DFT results

Calculations on the etch step (*Si)(*SiF)2SiF + H2O(g) → (*Si)(*SiF)2Si(OH) + HF(g) (H2O replacing F) on Si(110) surface with each topmost Si atom bonded to one F atom (simulation box with 1.25 nm² in-plane area) with HSE06-D3(BJ)//r2SCAN+rVV10 (remark: r2SCAN+rVV10 missed its lab check on barriers) yield an E_act (adsorbed reactants → TS) of 1.18 eV, a relative TS energy (separated reactants = 0) of 0.86 eV and a reverse barrier from the adsorbed products of 0.42 eV.
Calculations on the reaction CH2CHCH2* → CH2CCH2* + H* on Si-terminated NiSi2(111) precovered with 2.6 Si per nm² (1.15 nm² cell) with harmonic transition-state theory on r2SCAN+rVV10//rev-vdW-DF2 (remark: the same calculation in rev-vdW-DF2 missed its lab check on clean surfaces' barriers; the surface itself rearranges) yield a base-10 logarithm of the forward reaction rate constant in s⁻¹ at 200 °C of -0.3, a base-10 logarithm of the forward reaction rate constant in s⁻¹ at 300 °C of 2.2, a base-10 logarithm of the forward reaction rate constant in s⁻¹ at 400 °C of 4.0 and a base-10 logarithm of the per-site reverse rate constant in s⁻¹ at 300 °C and unit coverages of -0.9.